DFT results

Formula  Space group  Method  Result
L12 Ni₃Pd  -  WC  bulk modulus 230 GPa
Ga₃AlP₃As  R3m, rhombohedral  PET-OMAD-S+D3(BJ) (machine-learned potential)  volume 20.2 Å³ per atom
SbScO₃  P4mm, tetragonal  DFT (LDA)  hole mass (harmonic mean over directions) 0.566 m_e
HfVSiGe  Pmm2, orthorhombic  DFT-PBE  lattice constant a 3.670 Å; lattice constant b 7.523 Å; lattice constant c 4.651 Å; density 8.538 g/cm³; mean distance to the nearest neighbour 2.582 Å